Compound; System; Theory; Remark; Result
Te-doped β-Ga2O3 (C2/m, 4.17% of Ga sites substituted, 1.6×10²¹ cm⁻³); ordered neutral dopants, site CN = 6 (O neighbors), undoped-host lattice (r2SCAN), site sym. m, w/o SOC; LAK on r2SCAN geometries; "not checked against measurements; another form is close in energy, and other methods may prefer it"; "theoretical mean position of the lowest impurity band in the majority spin channel within the gap above E_VBM 1.00 eV; theoretical bottom of the lowest majority-spin impurity band in the gap, above the valence band edge 0.73 eV; theoretical EIB,top − E_VBM for the lowest majority-spin in-gap impurity band 1.08 eV; lowest in-gap impurity-band filling (majority spin) 100 %; fraction on Te of the lowest majority-spin impurity band in the gap 23 %; Te-neighbor fraction of the lowest majority-spin IB in the gap 62 %"
NbBr5 on Si-terminated NbSi2(10-12) with a preadsorbed CH3 density of 6.5 × 10¹⁴ cm⁻²; simulation cell of 1.53 nm² in the surface plane; rev-vdW-DF2; "this method missed its lab check on clean surfaces; the surface itself rearranges; includes a transfer of charge that depends on the cell, and is probably overstated; it may split as it lands; may include a further rebuilding of the surface"; adsorption energy (negative values indicate binding) -1.02 eV
SiH3SiHSiH3 on Ni/Si-terminated NiSi(111) with 7.8 preadsorbed Ni atoms/nm²; simulation cell of 1.16 nm² in the surface plane; rev-vdW-DF2; "this method missed its lab check on clean surfaces; an adsorbed state may be short-lived"; "reaction energy of formation from gaseous SiH4 and gaseous H2 -3.40 eV; coverage-induced change in adsorption energy from the clean surface (positive if weaker) -2.23 eV"
amorphous indium-zinc oxide (1:3 In:Zn); O atom (bonded to 3 In and 1 Zn at 2.13 to 2.28 Å), pristine, quenched model 5; r2SCAN with semicore states; "such values missed their lab check; a learned potential made the glass"; ¹⁷O NMR quadrupolar coupling parameter C_Q -2.80 MHz
the gas-phase protolysis Ga(CH3)3 + CH3C(O)OH → Ga(CH3C(O)O)(CH3)2 + CH4; -; transition-state theory with Eckart tunneling on PW6B95-D3(BJ)//ωB97X-D3(BJ); "the same calculation in ωB97M-V missed its lab check on rates; overstated, as the saddle lies below the reactants"; "common logarithm of the high-pressure limiting rate coefficient in cm³ molecule⁻¹ s⁻¹ at 100 °C -12.0; common logarithm of the high-pressure limiting rate coefficient in cm³ molecule⁻¹ s⁻¹ at 200 °C -12.5; common logarithm of the high-pressure limiting rate coefficient in cm³ molecule⁻¹ s⁻¹ at 300 °C -12.9; common logarithm of the high-pressure limiting rate coefficient in cm³ molecule⁻¹ s⁻¹ at 400 °C -13.1"
cubic boron monoarsenide; Ti replacing B; DD-RSH-CAM; -; "d_min(Ti–B), q = 0 2.21 Å; magnitude of the Ti displacement from its lattice site for defect charge 0 1.89 Å; d_min(Ti–B), q = -1 2.17 Å; magnitude of the Ti displacement from its lattice site for defect charge -1 1.99 Å"
Ir(111)-(2×2)-O (θ = 1/4, fcc sites); "surface Ir atom (bonded to 9 Ir, and to C of the adsorbate; 1.2 Å below the adsorbate-free surface's top heavy atom) beside intact adsorbed CpH, 0.98 nm⁻² coverage"; r2SCAN ΔSCF on r2SCAN+rVV10 geometries; "its lab check passed, but had no case like this; a bond of the surface opens"; "Ir 4f7/2 binding energy (referenced to the Fermi level, calibrated to one measured line) 60.60 eV; Ir 4f7/2 CLS relative to the substrate component -0.21 eV; ΔBE_initial(Ir 4f7/2) vs. substrate peak -0.31 eV; relaxation contribution to the Ir 4f7/2 chemical shift with respect to the substrate peak 0.10 eV"
chlorine transfer from adsorbed SiCl2I2 to the Si-terminated HfSi(210) surface (b < c < a setting) to form adsorbed SiClI2; -; rev-vdW-DF2; it probably has a faster way to split; "silicon-chlorine distance in the activated complex (bond being broken) 2.71 Å; imaginary frequency of the transition state (magnitude, rigid slab) 57 cm-1; net Bader charge of the adsorbate at the transition state -1.13 e; zero-point energy contribution to the forward activation barrier -0.02 eV"